| Crystal | Space group | System | Theory | Formation energy [eV/atom] | experimental value |
|---|---|---|---|---|---|
| YBiV2O8 | I-4 | - | r2SCAN | -2.7 | - |
| Nb5AlSb2 | I4/mcm | - | r2SCAN+rVV10 | -0.4 | - |
| AgMg2ScS4 | P2/m | - | r2SCAN | -1.5 | - |
| VNiAs | Pnma | - | r2SCAN | -0.5 | - |
| LaBr3 | R-3 | no spin | r2SCAN | -2.2 | LaBr3 (P63/m): formation enthalpy -907.09 kJ/mol, or -2.3503 eV/atom (298 K) |
| Y2BiSe4 | Imma | - | r2SCAN | -1.5 | - |
| Y2Bi12O14(TeO3)4Te2S | Fmm2 | - | r2SCAN+rVV10 | -1.5 | - |
| AgCuO2 | C2/m | - | r2SCAN+U | -0.5 | - |
| CaFe2As2 | P-3m1 | - | r2SCAN | -0.6 | - |
| BaSn2TeSe2 | P-3m1 | - | r2SCAN+rVV10 | -1.0 | - |
| MgIn4Se7 | P2_1 | - | HSEsol | -0.8 | - |
| K3In3Si20 | Pm-3n | - | r2SCAN | 0.0 | - |
| BiCuSn2Se4 | R3m | - | r2SCAN | -0.3 | - |
| Al4GeSiAs4 | R3m | - | HSE06 | -0.5 | - |
| Ge3N4 | I-43d | - | r2SCAN+rVV10 | -0.2 | Ge3N4 (phase not stated): formation enthalpy -15.1 kcal/mol (298 K) |
| AcVO4 | I4_1/a | - | r2SCAN | -3.3 | - |
| CsHf6O2(CN2)3F15 | Cm | - | r2SCANh | -2.9 | - |
| Pt6AsS11 | P2/m | - | r2SCAN | -0.4 | - |
| Cs3TaO2(O2)2 | Fmm2 | - | HSE06 | -1.7 | - |
| TaNbNi6 | P4/mmm | - | r2SCAN | -0.3 | - |
| SiAs4S8 | I-4 | - | r2SCAN+rVV10 | -0.3 | - |
| HfReC2 | P6_3/mmc | - | r2SCAN | -0.2 | - |
| In7Si2O8 | Fm-3m | - | PBEsol | -1.4 | - |
| Sc2NiAs2 | P63mc | no spin | r2SCAN | -1.3 | - |